Calculated properties

Formula; Case; Functional; Remark; Result
hydrogenated amorphous silicon carbon nitride (SiCN:H) with 39 at.% H (model composition Si36N22C28H54); reaction Si-C + CH3OH → Si-OCH3 + H-C of one molecule with one Si-C bond, at one 1.9 Å bond picked as typical, with the attacked Si bonded to 1 N and 3 C, and the leaving C to 1 H and 3 Si at angles of 104°, 110° and 121° to the bond; r²SCAN+rVV10; "this method missed its lab check on reaction energies; the glass is a bond-switching model"; "free energy change of the reaction at 25 °C with every gaseous species at 1 bar 2.22 eV; free energy change of the reaction at 400 °C with every gaseous species at 1 bar 2.94 eV; free energy change of the reaction at 900 °C with every gaseous species at 1 bar 3.86 eV"
amorphous SiBCN with 8 at.% H (Si28B24N54C8H10 model); reaction B-N + H2 → B-H + H-N of one molecule with one B-N bond, at one 1.49 Å bond picked as typical, with the attacked B bonded to 2 N and 1 C, and the leaving N to 1 B and 2 Si at angles of 104° and 129° to the bond; r²SCAN+rVV10; "this method missed its lab check on reaction energies; the glass is a bond-switching model; this glass's gap and easiest reactions may be those of defects"; "free energy change of the reaction at 25 °C with every gaseous species at 1 bar 0.88 eV; free energy change of the reaction at 400 °C with every gaseous species at 1 bar 1.37 eV; free energy change of the reaction at 900 °C with every gaseous species at 1 bar 2.05 eV"
hydrogenated amorphous silicon nitride (SiN:H) with 20% H (modelled as Si44N62H26); reaction Si-H + HF → Si-F + H2 of one molecule with one Si-H bond, at one 1.47 Å bond picked as typical, with the attacked Si bonded to H at 1.47, N at 1.74, N at 1.75 and N at 1.77 Å, and the leaving H to 1 Si; r²SCAN+rVV10; "this method missed its lab check on reaction energies; the glass is a bond-switching model"; "Gibbs free energy of reaction at 25 °C with the byproduct released to the gas phase and each gas at 1 bar -1.53 eV; Gibbs free energy of reaction at 400 °C with the byproduct released to the gas phase and each gas at 1 bar -1.45 eV; Gibbs free energy of reaction at 900 °C with the byproduct released to the gas phase and each gas at 1 bar -1.36 eV"
amorphous-phase Si4O5N2; reaction Si-O + HF → Si-F + H-O of one molecule with one Si-O bond, at one 1.65 Å bond picked for a low product, with the attacked Si bonded to 2 O and 2 N, and the leaving O to 2 Si at an angle of 91° to the bond; r²SCAN+rVV10; "this method missed its lab check on reaction energies; a learned potential made the glass; the attacked bond doesn't fully break"; "free energy change of the reaction at 25 °C with every gaseous species at 1 bar -1.07 eV; free energy change of the reaction at 400 °C with every gaseous species at 1 bar -0.50 eV; free energy change of the reaction at 900 °C with every gaseous species at 1 bar 0.24 eV"
amorphous-phase TiO2; reaction Ti-O + NH3 → Ti-NH2 + H-O of one molecule with one Ti-O bond, at one 1.82 Å bond picked as typical, with the attacked Ti bonded to 5 O, and the leaving O to 2 Ti at an angle of 146° to the bond; r²SCAN+rVV10; "this method missed its lab check on reaction energies; a learned potential made the glass; other bonds change too; the search is unsure in glasses with a metal; the attacked bond doesn't fully break"; "free energy change of the reaction at 25 °C with every gaseous species at 1 bar 2.00 eV; free energy change of the reaction at 400 °C with every gaseous species at 1 bar 2.66 eV; free energy change of the reaction at 900 °C with every gaseous species at 1 bar 3.50 eV"
OSG (SiCOH) with two methyl groups per three Si atoms (modeled as Si27C18O45H54); reaction Si-O + HF → Si-F + H-O of one molecule with one Si-O bond, at one 1.63 Å bond picked for a low transition state, with the attacked Si bonded to 3 O and 1 C, and the leaving O to 2 Si at an angle of 134° to the bond; r²SCAN+rVV10; "this method missed its lab check on reaction energies; the glass is a bond-switching model"; "free energy change of the reaction at 25 °C with every gaseous species at 1 bar 0.10 eV; free energy change of the reaction at 400 °C with every gaseous species at 1 bar 0.65 eV; free energy change of the reaction at 900 °C with every gaseous species at 1 bar 1.34 eV"
amorphous-phase LaAlO3; reaction La-O + H2O → La-OH + H-O of one molecule with one La-O bond, at one 2.48 Å bond picked as typical, with the attacked La bonded to 8 O, and the leaving O to 4 La at angles of 94°, 98° and 147° to the bond; r²SCAN+rVV10; "this method missed its lab check on reaction energies; a learned potential made the glass; other bonds change too; the search is unsure in glasses with a metal; the attacked bond doesn't fully break"; "free energy change of the reaction at 25 °C with every gaseous species at 1 bar 0.13 eV; free energy change of the reaction at 400 °C with every gaseous species at 1 bar 0.78 eV; free energy change of the reaction at 900 °C with every gaseous species at 1 bar 1.61 eV"
organosilicate glass (SiCOH) with one methyl group to each Si (modelled as Si22C22O33H66); reaction Si-O + NH3 → Si-NH2 + H-O of one molecule with one Si-O bond, at one 1.63 Å bond picked for a low transition state, with the attacked Si bonded to 3 O and 1 C, and the leaving O to 2 Si at an angle of 140° to the bond; r²SCAN+rVV10; "this method missed its lab check on reaction energies; the glass is a bond-switching model"; "free energy change of the reaction at 25 °C with every gaseous species at 1 bar 0.80 eV; free energy change of the reaction at 400 °C with every gaseous species at 1 bar 1.40 eV; free energy change of the reaction at 900 °C with every gaseous species at 1 bar 2.16 eV"
non-crystalline SiO2 with 1 mol of OH per 6 mol of Si (simulation cell Si36O75H6); reaction Si-OH + H2 → Si-H + H2O of one molecule with one Si-OH bond, at one 1.61 Å bond picked as typical, with the attacked Si bonded to 4 O, and the leaving O to 1 H and 1 Si at an angle of 127° to the bond; r²SCAN+rVV10; "this method missed its lab check on reaction energies; the glass is a bond-switching model"; "Gibbs free energy of reaction at 25 °C with the byproduct released to the gas phase and each gas at 1 bar 1.24 eV; Gibbs free energy of reaction at 400 °C with the byproduct released to the gas phase and each gas at 1 bar 1.12 eV; Gibbs free energy of reaction at 900 °C with the byproduct released to the gas phase and each gas at 1 bar 1.01 eV"
sp²-bonded amorphous BN; reaction B-N + NH3 → B-NH2 + H-N of one molecule with one B-N bond, at one 1.48 Å bond picked for a low transition state, with the attacked B bonded to 3 N, and the leaving N to 3 B at angles of 102° and 143° to the bond; r²SCAN+rVV10; "this method missed its lab check on reaction energies; the glass is a bond-switching model; other bonds change too"; "free energy change of the reaction at 25 °C with every gaseous species at 1 bar -1.97 eV; free energy change of the reaction at 400 °C with every gaseous species at 1 bar -1.35 eV; free energy change of the reaction at 900 °C with every gaseous species at 1 bar -0.57 eV"
low-density amorphous SiO2 network; reaction Si-O + H2O → Si-OH + H-O of one molecule with one Si-O bond, at one 1.63 Å bond picked for a low transition state and for a low product, with the attacked Si bonded to 4 O, and the leaving O to 2 Si at an angle of 160° to the bond; r²SCAN+rVV10; "this method missed its lab check on reaction energies; the glass is a bond-switching model"; "free energy change of the reaction at 25 °C with every gaseous species at 1 bar -0.07 eV; free energy change of the reaction at 400 °C with every gaseous species at 1 bar 0.53 eV; free energy change of the reaction at 900 °C with every gaseous species at 1 bar 1.29 eV"
Si52N56H16 model of Si-rich a-SiN:H with 13% hydrogen content; reaction Si-H + H2O → Si-OH + H2 of one molecule with one Si-H bond, at one 1.49 Å bond picked as typical, with the attacked Si bonded to 1 H, 1 N and 2 Si, and the leaving H to 1 Si; r²SCAN+rVV10; "this method missed its lab check on reaction energies; the glass is a bond-switching model"; "Gibbs free energy of reaction at 25 °C with the byproduct released to the gas phase and each gas at 1 bar -1.00 eV; Gibbs free energy of reaction at 400 °C with the byproduct released to the gas phase and each gas at 1 bar -0.85 eV; Gibbs free energy of reaction at 900 °C with the byproduct released to the gas phase and each gas at 1 bar -0.68 eV"